Computed values

| Compound | Space group | Case | Functional | Average outward breathing displacement of the defect's nearest neighbours [Å] | Displacement d$_{max}$ of the most displaced host atom [Å] |
|---|---|---|---|---|---|
| cubic perovskite SrTaO3 | Pm-3m | neutral Sr-on-Ta antisite, 40-atom cell | r²SCAN | 0.153 | 0.153 |
| N2 Ta1 W1 | P3m1, #156 | neutral tungsten-on-tantalum antisite defect (W$_{\mathrm{Ta}}$), under -1.2% of biaxial strain in the (0001) plane, 36-atom cell | GGA-PBEsol | -0.005 | 0.012 |
| ordered In$_{0.75}$Ga$_{0.25}$Se | P3m1, #156 | neutral missing selenium atom (v$_{\mathrm{Se}}$) (site 2 of 4), 32-atom cell | PBE+D3(BJ) | -0.276 | 0.281 |
| ordered Mg$_{0.75}$Cd$_{0.125}$Zn$_{0.125}$O | P4/mmm, #123 | neutral cadmium-on-magnesium antisite defect (Cd$_{\mathrm{Mg}}$) (site 1 of 3), 32-atom cell | GGA-PBE | 0.118 | 0.137 |
| ordered NaLiTe$_{0.5}$Se$_{0.5}$ | R3m, #160 | neutral missing selenium atom (v$_{\mathrm{Se}}$), 24-atom cell | GGA-PBEsol | 0.020 | 0.436 |
| ordered Si$_{0.5}$Ge$_{0.5}$ | Ama2, #40 | neutral missing germanium atom (v$_{\mathrm{Ge}}$) (next to 3 Ge and 1 Si), 32-atom cell | r²SCAN | -0.265 | 0.354 |
| ordered Mg$_{0.125}$Cd$_{0.375}$Zn$_{0.5}$O | P3m1, #156 | neutral missing zinc atom (v$_{\mathrm{Zn}}$) (site 1 of 2), 32-atom cell | GGA-PBEsol | 0.253 | 0.296 |
| Se4 Ta1 V1 | P$\bar{6}$m2, #187 | neutral vanadium-on-tantalum antisite defect, under -0.8% of biaxial strain in the (0001) plane, 24-atom cell | PBE+D3(BJ) | -0.055 | 0.056 |
| Cu1 Mg1 P1 | Pnma, #62 | neutral phosphorus-on-copper antisite defect (P$_{\mathrm{Cu}}$), 24-atom cell | GGA-PBEsol | 0.131 | 0.522 |
| Li2NbSbO6 | R3 | neutral Nb vacancy, 40-atom cell | GGA-PBE | 0.157 | 0.428 |
| ordered Mg$_{0.5}$Cd$_{0.5}$SnO$_{3}$ | R3, #146 | neutral missing tin atom (v$_{\mathrm{Sn}}$) (site 2 of 2), 40-atom cell | GGA-PBEsol | 0.207 | 0.281 |
| Ba1 O8 Pb1 S2 | Pmc2$_{1}$, #26 | neutral missing sulfur atom (v$_{\mathrm{S}}$) (site 2 of 2), 24-atom cell | GGA-PBE | -0.379 | 1.831 |
| ordered In$_{0.625}$Ga$_{0.375}$Se$_{0.625}$S$_{0.375}$ | P1, #1 | neutral missing selenium atom (v$_{\mathrm{Se}}$) (site 4 of 5), 32-atom cell | PBE+D3(BJ) | 0.168 | 0.823 |
| ordered Hf$_{0.75}$Ti$_{0.25}$O$_{2}$ | I$\bar{4}$2m, #121 | neutral missing hafnium atom (v$_{\mathrm{Hf}}$) (8-fold site), 24-atom cell | GGA-PBEsol | 0.206 | 0.355 |
| Ga4Al2P3As3 | P3m1 | neutral P-on-Al antisite (next to 4 P), 36-atom cell | r²SCAN | 0.031 | 0.094 |
| LiCuO | Cmme | neutral Li-on-Cu antisite, 24-atom cell | GGA-PBE | -0.020 | 0.195 |
| iron palladium (FePd) | R$\bar{3}$m, #166 | neutral missing palladium atom (v$_{\mathrm{Pd}}$), 32-atom cell | GGA-PBEsol | -0.048 | 0.054 |
| WMoN2 | Pmc21 | neutral N vacancy (next to 4 Mo and 2 W), 32-atom cell | r²SCAN | -0.005 | 0.069 |
| A15 Zr$_{3}$Au | - | neutral missing zirconium atom (v$_{\mathrm{Zr}}$), 32-atom cell | GGA-PBE | -0.040 | 0.366 |
| InGaS2 | Pmn21 | neutral In vacancy, 32-atom cell | GGA-PBEsol | 0.028 | 0.614 |
| NaCl-type lithium bromide | - | neutral missing lithium atom (v$_{\mathrm{Li}}$), 54-atom cell | r²SCAN | 0.066 | 0.078 |
| Mo1 Se4 Ta1 | P$\bar{6}$m2, #187 | neutral selenium-on-tantalum antisite defect (Se$_{\mathrm{Ta}}$), 24-atom cell | PBE+D3(BJ) | 0.112 | 0.144 |
| Hf1 N1 Ti1 | Cmmm, #65 | neutral titanium-on-hafnium antisite defect (Ti$_{\mathrm{Hf}}$), 24-atom cell | GGA-PBEsol | -0.058 | 0.075 |
| Zr10Al6O | P-31m | neutral Al-on-Zr antisite (site 3 of 3), 34-atom cell | GGA-PBE | -0.050 | 0.075 |